First-principles data

naquite (FeSi), (0 0 1) surface plane, 8.8 Å thick film; WC (remark: doubtful); work function: 4.47 eV
ZrF4, neutral F vacancy in a sheet, 40-atom cell, Zr-rich; hybrid DFT (HSE06) (remark: doubtful: it includes the strain energy of another functional's geometry); E_form: 1.52 eV